Calculated properties

As measured, Mo (Im-3m) has a shear modulus of 117 GPa (297 K), a Young's modulus of 317 GPa (polycrystal, as-rolled), a C11 of 460 GPa (single crystal, 293 K, ultrasonic) and a C12 of 173 GPa (bcc). Mo in Im-3m was studied in PBE, where its density of states within about 0.2 eV of the Fermi level equals 0.635 states/eV per atom, its mean Fermi velocity equals 7.807 10⁵ m/s, its shear modulus (Hill average) equals 120.2 GPa, its Young's modulus (Hill average) equals 312.6 GPa, its elastic constant C11 equals 462.9 GPa and its elastic constant C12 equals 158.4 GPa. Within revPBE, Ru2PtNi in #123 is found to have a density of states within about 0.2 eV of the Fermi level of 1.657 states/eV per atom and a mean Fermi velocity of 3.064 10⁵ m/s. Cu3Ag3Sn2 in #99 was studied in r²SCAN+D3(BJ)-ATM, where its density of states within about 0.2 eV of the Fermi level equals 0.275 states/eV per atom. Within LDA (VWN), MoFe2B4 in Immm (+0.75% uniaxial strain along [001]) is found to have a density of states within about 0.2 eV of the Fermi level of 0.576 states/eV per atom, a spin polarisation near the Fermi level of -59.15 % and a largest spin moment on one atom of 0.676 μB. NbMoSe2Te2 in #156 was studied in LDA, where its density of states within about 0.2 eV of the Fermi level equals 0.592 states/eV per atom. Within PBEsol, BaMgCd2O4 in P4/mmm is found to have a density of states within about 0.2 eV of the Fermi level of 0.106 states/eV per atom. Within PBEsol, Ti2PdAg in #25 is found to have a density of states within about 0.2 eV of the Fermi level of 1.185 states/eV per atom, a mean Fermi velocity of 2.517 10⁵ m/s, a spin polarisation near the Fermi level of 4.44 % and a largest spin moment on one atom of 0.077 μB. Within r²SCAN, Ta5NbN3 in #8 (-2% biaxial strain in the (001) plane) is found to have a density of states within about 0.2 eV of the Fermi level of 0.334 states/eV per atom and a mean in-plane stress, positive in tension of -10.29 GPa. Within r²SCAN+rVV10, Ir2RhNiAl4 in #99 (+0.75% biaxial strain in the (001) plane) is found to have a density of states within about 0.2 eV of the Fermi level of 0.361 states/eV per atom. Within revTPSS, SrHfBr2 in #164 is found to have a density of states within about 0.2 eV of the Fermi level of 0.455 states/eV per atom and a mean Fermi velocity of 3.055 10⁵ m/s. Au2AgIn2 in #156 (+4.5% biaxial strain in the (0001) plane) was studied in PBE+D3(BJ), where its density of states within about 0.2 eV of the Fermi level equals 0.379 states/eV per atom, its energy relative to the unstrained cell equals 15.10 meV/atom and its mean in-plane stress, positive in tension equals 0.933 GPa. Within PBE, Si3CGe2 in #44 (-1% uniaxial strain along [010]) is found to have a density of states within about 0.2 eV of the Fermi level of 0.082 states/eV per atom, an energy relative to the unstrained cell of 1.131 meV/atom and a uniaxial stress, positive in tension of -1.989 GPa. Within PBE, Nb2V2CN3 in #44 (-1.5% uniaxial strain along [001]) is found to have a density of states within about 0.2 eV of the Fermi level of 0.489 states/eV per atom. Within revTPSS, HfSnS4 in #115 (remark: doubtful) is found to have a density of states within about 0.2 eV of the Fermi level of 0.081 states/eV per atom. BaCaRuO4 in #107 (-3% biaxial strain in the (001) plane, other dimensions held) was studied in AM05, where its density of states within about 0.2 eV of the Fermi level equals 0.422 states/eV per atom. MoGeSi in #107 (-2% biaxial strain in the (001) plane) was studied in LDA, where its density of states within about 0.2 eV of the Fermi level equals 0.162 states/eV per atom and its mean Fermi velocity equals 4.591 10⁵ m/s.